First-principles data

Task: estimate the r²SCAN+rVV10 result for a freestanding HfO2 membrane with (011) faces and 8 cation layers, derived from the polar oIII polymorph (Pca2_1) (c as the polar axis, uptake of 2 H2O per surface plus transfer of 1 H⁺ from the positive to the negative surface, cell area 37 Å²) (remark: not checked against measurements).
Answer: average cation Bader charge in cation layer 1 (counted from the positive polar surface) 2.63 e, average cation Bader charge in cation layer 2 (counted from the positive polar surface) 2.66 e, average cation Bader charge in cation layer 3 (counted from the positive polar surface) 2.66 e, average cation Bader charge in cation layer 4 (counted from the positive polar surface) 2.66 e, average cation Bader charge in cation layer 5 (counted from the positive polar surface) 2.66 e and average cation Bader charge in cation layer 6 (counted from the positive polar surface) 2.66 e

Task: estimate the r²SCAN+rVV10 result for a t-ZrO2 (112) slab in vacuum (P42/nmc, 8 cation layers) (Miller indices referred to a 3.6 × 3.6 × 5.2 Å cell, NH substituted for O, 1 per 37 Å² surface cell on each side) (remark: not checked against measurements; it may have no barrier to the lower form; only metastable).
Answer: cation Bader charge averaged over cation layer 1 on both sides (layer 1 = outermost) 2.58 e, cation Bader charge averaged over cation layer 2 on both sides (layer 1 = outermost) 2.66 e, cation Bader charge averaged over cation layer 3 on both sides (layer 1 = outermost) 2.69 e and cation Bader charge averaged over cation layer 4 on both sides (layer 1 = outermost) 2.69 e

Task: estimate the r²SCAN+rVV10 result for a freestanding Hf0.5Zr0.5O2 membrane with (-101) faces and 8 cation layers, derived from the monoclinic P21/c polymorph (interleaved Hf and Zr planes, each face modified by 1 replacement(s) of one O with 2 Cl per 35 Å² cell) (remark: not checked against measurements).
Answer: cation Bader charge averaged over cation layer 1 on both sides (layer 1 = outermost) 2.59 e, cation Bader charge averaged over cation layer 2 on both sides (layer 1 = outermost) 2.67 e, cation Bader charge averaged over cation layer 3 on both sides (layer 1 = outermost) 2.66 e and cation Bader charge averaged over cation layer 4 on both sides (layer 1 = outermost) 2.66 e